Simulation summary

Ti$_4$Mo$_5$ (I4/mmm) was studied in r²SCAN, where its electronic DOS in a window of about ±0.4 eV centered on the Fermi energy equals 1.087 states/eV per atom.
Within LDA, a CdSn$_3$Se$_4$(10$\bar{1}$0) slab (R$\bar{3}$m) (4.8 Å thin film) (remark: doubtful: it includes the strain energy of another functional's geometry) is found to have a surface energy of 0.38 J m⁻².
Within GGA-PBEsol, the neutral potassium vacancy in Cu₃K₂RbAs₂ (R-3m) (32-site supercell, all Δμ = 0 relative to the elemental phases) is found to have a defect formation energy of 1.71 eV.
a TiWO$_5$(010) slab (Cm) (3.8 Å thin film) was studied in r²SCAN, where its surface energy equals 0.56 J m⁻².